Simulation summary

Compound  Space group  Case  Theory  Pd vacancy formation energy with RPA correction [eV]
NbPd2  I4/mmm  neutral vacancy on the Pd sublattice  r2SCAN with the RPA's correction  2.58